First-principles data

alpha-quartz-type gallium orthoarsenate was studied in HSE06, where its theoretical direct gap Eg^dir equals 5.49 eV.

Within HSE06, Bi2Zn3B7N7 (space group P3) is found to have a theoretical band gap including spin-orbit coupling of 2.35 eV.

BiNa₂KO₄ (space group C2/m) was studied in r²SCAN+rVV10, where its magnetic moment equals 0.00 μ_B/atom.

AlZn₄Cd₁₁PTe₁₅ (space group Cm) was studied in HSEsol, where its theoretical Eg equals 1.70 eV.

Within r²SCAN+rVV10, MoNbS (space group P4/nmm) is found to have a magnetic moment of 0.00 μ_B/atom.

Within HSE06, ThPbO₃ (space group P4/nmm) is found to have a mean atomic volume of 17.6 Å3/atom.

GaAg₄Pt₄ (space group C2/m) was studied in revTPSS, where its magnetic moment equals 0.00 μ_B/atom.

CoZr₄As₆O₂₄ (space group P1̄) was studied in r²SCAN+U, where its mass density equals 3.84 g/cm^3 and its energy above the convex hull of competing phases equals 13 meV per atom.